Simulation summary

Within RPBE, N diffusion along the coincidence interface of Ru(0001) with Al-terminated α-Al2O3(0001) (3:1 heterointerface supercell, azimuthal angle 30°, misfit strain of -1.6% and -1.6% accommodated in Al2O3) (remark: the same calculation in r2SCAN missed its lab check; an idealized interface; some host atoms leave their sites in the lowest form; the cell's two interfaces act on each other across the thin layer) is found to have an interstitial N energy relative to the most stable N site there of 0.00 eV.